Calculated properties

When the (110) facet of TaNi₅ (C2/m, monoclinic) (thickness t = 12.8 Å) is calculated with vdW-DF3-opt2, the workfunction is 5.09 eV.